crystal & symmetry & case & method & remark & result \\
\hline
MgS$_2$SeZn$_2$ & I-4m2, #119 & - & PBE & - & directionally averaged hole effective mass (harmonic mean) 0.418 m₀; VRH shear modulus G 25.70 GPa; polycrystalline Young's modulus (Hill) 67.66 GPa; C$_{11}$ 105.0 GPa; C$_{12}$ 29.38 GPa \\
ordered Sn$_{0.25}$Ge$_{0.25}$Si$_{0.5}$O$_2$ & C2, #5 & - & PBE & - & directionally averaged hole effective mass (harmonic mean) 3.600 m₀; energy of mixing ΔE$_{mix}$ (reference states: GeSiO$_4$ and SnSiO$_4$, both in space group C2221) 1.474 meV/atom \\
AgF$_4$Na$_3$ & Pm-3m, #221 & - & PBEsol & doubtful & directionally averaged hole effective mass (harmonic mean) 1.179 m₀ \\
ordered Cd$_{0.5}$Mg$_{0.5}$Al$_2$O$_4$ & F-43m, #216 & - & PBEsol & doubtful & directionally averaged hole effective mass (harmonic mean) 1.064 m₀ \\
C$_2$O$_4$Pb & P-1, #2 & - & rev-vdW-DF2 & - & directionally averaged hole effective mass (harmonic mean) 1.473 m₀ \\
ordered Cd$_{0.75}$Zn$_{0.25}$Se$_{0.25}$S$_{0.25}$Te$_{0.5}$ & Cm, #8 & - & PBEsol & - & directionally averaged hole effective mass (harmonic mean) 0.158 m₀; VRH shear modulus G 16.97 GPa; polycrystalline Young's modulus (Hill) 45.77 GPa; highest Gamma-point phonon wavenumber of the calculated cell 257.4 cm⁻¹; energy of mixing ΔE$_{mix}$ (reference states: Cd$_3$ZnSe$_2$Te$_2$ and Cd$_3$ZnS$_2$Te$_2$, both in space group Cmm2) 0.831 meV/atom; Poisson's ratio (Voigt–Reuss–Hill average) 0.348 \\
Ca$_2$K$_5$P$_3$ & I4/mmm, #139 & - & PBE & - & directionally averaged hole effective mass (harmonic mean) 0.646 m₀; VRH shear modulus G 14.00 GPa; polycrystalline Young's modulus (Hill) 34.72 GPa; C$_{11}$ 43.23 GPa; C$_{12}$ 17.18 GPa; C$_{13}$ 10.68 GPa \\
GaIn$_2$N$_9$Sc$_6$ & P-31m, #162 & - & PBE & doubtful & directionally averaged hole effective mass (harmonic mean) 0.417 m₀ \\
ordered Hf$_{0.5}$Zr$_{0.5}$Si$_{0.5}$Ge$_{0.5}$O$_4$ & I-4m2, #119 & - & PBE & - & directionally averaged hole effective mass (harmonic mean) 2.817 m₀; highest Gamma-point phonon wavenumber of the calculated cell 937.9 cm⁻¹; energy of mixing ΔE$_{mix}$ (reference states: HfZrSi$_2$O$_8$ and HfZrGe$_2$O$_8$, both in space group I-4m2) 6.919 meV/atom \\
GeO$_7$Sc$_2$Si & Cm, #8 & - & PBE & doubtful & directionally averaged hole effective mass (harmonic mean) 3.106 m₀ \\
rhombohedral GeSe & R3m, #160 & - & LDA (VWN) & doubtful & directionally averaged hole effective mass (harmonic mean) 0.259 m₀ \\
BaSr3S4 & Pm-3m & - & PBE+D3 & doubtful & directionally averaged hole effective mass (harmonic mean) 0.558 m₀; VRH shear modulus G 31.05 GPa; polycrystalline Young's modulus (Hill) 77.32 GPa; highest Gamma-point phonon wavenumber of the calculated cell 225.4 cm⁻¹; energy of mixing ΔE$_{mix}$ (reference states: SrS and BaS, both in space group Fm-3m) -79.92 meV/atom; Poisson's ratio (Voigt–Reuss–Hill average) 0.245 \\
ordered W$_{0.5}$Mo$_{0.5}$S$_{1.5}$Se$_{0.5}$ & Cm, #8 & - & PBE+D3(BJ) & - & directionally averaged hole effective mass (harmonic mean) 0.741 m₀ \\
In3Se2S & Cm & sheet, 2 layers & vdW-DF2 & - & directionally averaged hole effective mass (harmonic mean) 2.805 m₀ \\
GeO & P4/nmm, #129 & 2D slab, 2 layers & rev-vdW-DF2 & - & directionally averaged hole effective mass (harmonic mean) 1.687 m₀ \\
ordered SnS$_{1.25}$Se$_{0.75}$ & R3m, #160 & - & PBEsol & doubtful & directionally averaged hole effective mass (harmonic mean) 0.660 m₀ \\